atomic O adsorbed on Mo(110) precovered with 2.7 CH2CHCH2 per nm², 1.12 nm² cell by rev-vdW-DF2 (remark: this method missed its lab check on clean surfaces) → formation energy referenced to gas-phase H₂O and H₂ -1.85 eV, change in adsorbate binding energy from the clean surface (positive = weakened, negative = strengthened) -0.02 eV
amorphous InGaZnO₄ cooled from the melt at 3 K/ps, Zn atom (bonded to 4 O at 1.88 to 2.00 Å), defect-free, melt-quenched sample 8 by DFT (r2SCAN) (remark: such values missed their lab check; a learned potential made the glass) → QCC C_Q for Zn-67 -18.6 MHz, asymmetry η_Q of the quadrupole coupling tensor 0.85
Si(111), with one OH on each top Si atom, recoil ejection of Si(OH) from the surface, kick along the outward normal to the group Si(OH) as a whole, which has 3 Si-Si bonds to the surface and whose Si lies 2.15 Å below the highest atom, 1.15 nm² cell at 0 K by RPBE on r²SCAN geometries (remark: the same calculation in r2SCAN missed its lab check on differences between elements' cohesive energies) → frozen-fragment dissociation energy for loss of neutral Si(OH) 5.17 eV
reaction Ti(N(CH3)2)* → Ti(CH3NCH2)* + H* on Al-terminated Al3Ti(110) by rev-vdW-DF2 (remark: this method missed its lab check; the program warned about an electronic state; the barrier may be too low, as DFT didn't follow the whole path) → activation barrier relative to the adsorbed reactant 0.54 eV
SiFCH₃/CoSi₂(111) (Si-terminated) by optB88-vdW//rev-vdW-DF2 (remark: the same calculation in rev-vdW-DF2 missed its lab check) → formation energy with CH₄(g), SiH₄(g), HF(g) and H₂(g) as reference species -1.77 eV
elementary step C₂H₄* + * → CH₂CH* + H* on Ni(111) by r²SCAN+rVV10//rev-vdW-DF2 (remark: not checked against measurements) → ΔE_r (each adsorbed species calculated separately) 0.04 eV
GaCl3 adsorbed on amorphous SiO2 with 4.1 OH per nm², coverage 0.69 per nm², intact by r²SCAN+rVV10 (remark: one small patch, and a learned potential made the glass; the surface is metastable, as it has a lower form) → length of the shortest adsorbate-to-surface Ga-O bond 1.99 angstrom, minimum H-bond length, surface O-H···Cl (H···acceptor distance) 2.29 angstrom, largest change in d(Ga–Cl) from the free to the adsorbed molecule 0.091 angstrom
otherwise bare amorphous HfO₂ slab carrying 0.8 adsorbed HBr per nm², A = 1.20 nm² per surface cell by r²SCAN+rVV10 (remark: from a provisional projection; one patch of a glass that a learned potential made) → initial-state average ICOHP of the back bonds to O left unbroken, for surface Hf that gains 1 added Br neighbors -5.54 eV, ICOHP_avg,after of retained Hf–O back bonds for surface Hf coordinated by 1 added Br -4.64 eV
O-site vacancy in 5:1 Ga:Zn amorphous oxide (cation atomic ratio), number of atoms: 174, sample index: 7 by HSE06 (relaxed in HSE06) + transition-state theory with r²SCAN prefactors (remark: a learned potential made the glass; not checked against measurements) → log10 of the defect diffusion coefficient in cm²/s at 100 °C, with the Fermi level at the CBM and trapping at charge 0 -29.9, log10 of the defect diffusion coefficient in cm²/s at 200 °C, with the Fermi level at the CBM and trapping at charge 0 -23.8, log10 of the defect diffusion coefficient in cm²/s at 300 °C, with the Fermi level at the CBM and trapping at charge 0 -19.8, log10 of the defect diffusion coefficient in cm²/s at 400 °C, with the Fermi level at the CBM and trapping at charge 0 -17.0
amorphous indium zinc oxide with an atomic In:Zn ratio of 1:1, O atom (neighbours Zn at 1.94 Å (which has 4 O), In at 2.09 Å (5 O), In at 2.24 Å (6 O), Zn at 2.27 Å (4 O); 1.68 Å from the defect) at an O vacancy (charge +2; the missing O was bonded to 1 In and 3 Zn; nearest metals Zn at 1.9 Å, In at 2.1 Å, Zn at 2.2 Å, Zn at 3.1 Å and Zn at 3.2 Å) by LAK with a full core hole on r²SCAN geometries (remark: such values missed their lab check; a learned potential made the glass) → O K-edge XANES onset shift (same atom, with defect minus without) -0.59 eV, O K-edge absorption centroid shift relative to the same atom without the defect -0.05 eV
F-43m GaAs host with tellurium incorporated at 3.7% of the arsenic lattice positions (8.1×10²⁰ cm⁻³), periodic neutral impurities, r2SCAN lattice of the undoped host, spin-orbit coupling neglected by TASK on r²SCAN geometries (remark: the same calculation in HSE06 missed its lab check) → calculated doping-induced change in the separation of the host-like conduction and valence band edges 0.026 eV
gaseous Cu(PH3), name: (phosphine)copper by binary-encounter-Bethe (BEB) theory on Hartree-Fock orbitals with an ωB97M-V threshold (remark: not checked against measurements; Hartree-Fock's electronic state may differ from DFT's) → total EI cross section (50 eV) 7.71 Å², total EI cross section (70 eV) 7.92 Å², total EI cross section (100 eV) 7.67 Å², total EI cross section (200 eV) 6.39 Å², total EI cross section (500 eV) 4.13 Å², total EI cross section (1000 eV) 2.65 Å²